According to r2SCAN+rVV10, a single Sn adatom on one-layer MoSe2 (no reaction with the surface) (remark: this method missed its lab check) has an adatom adsorption energy vs. free atom, sign chosen so that positive means bound of 1.12 eV.
According to r2SCAN+rVV10, a single Nb adatom on the adsorbate-free Ti-terminated TiN(111) face (no reaction with the surface) (remark: this method missed its lab check; the program warned about an electronic state; the slab's magnetism may be an artefact) has an adatom adsorption energy vs. free atom, sign chosen so that positive means bound of 5.40 eV.
According to DFT-PBEsol, an isolated rhenium atom adsorbed on the graphene basal plane (no reaction with the surface) (remark: the same calculation in r2SCAN+rVV10 missed its lab check) has an adatom adsorption energy vs. free atom, sign chosen so that positive means bound of 0.76 eV.
At the r2SCAN+rVV10 level, a single Bi adatom on Si(111) passivated by one CH3 per top-layer Si atom (no reaction with the surface) (remark: this method missed its lab check) shows an adatom adsorption energy vs. free atom, sign chosen so that positive means bound of 0.16 eV.
At the r2SCAN+rVV10 level, a single Ti adatom on hydroxylated α-Al2O3(0001), with 15.3 bridging OH per nm² (including any reaction with the surface) (remark: this method missed its lab check; includes the adatoms' reaction with the surface's H; it reacts with the surface, and a lower structure may well be missing) shows an adatom adsorption energy vs. free atom, sign chosen so that positive means bound of 6.21 eV.
According to r2SCAN+rVV10, a single Re adatom on one-layer MoTe2 (no reaction with the surface) (remark: this method missed its lab check; an atom lies within the surface) has an adatom adsorption energy vs. free atom, sign chosen so that positive means bound of 4.79 eV.